Calculated properties

According to r2SCAN molecular dynamics, one impact of a neutral 8 eV He atom on pristine tungsten (100) surface (incident along the normal, on a line that passes 1.21 Å from W at the top and 1.58 Å from W at the top, slab at 0 K) (remark: one trajectory, not a mean) has a greatest depth of the He (below the host's highest atom, negative above it) of -0.45 Å, a closest approach of the projectile to any W atom of 1.36 Å and a greatest recoil energy of any of the slab's W atoms of 0.49 eV.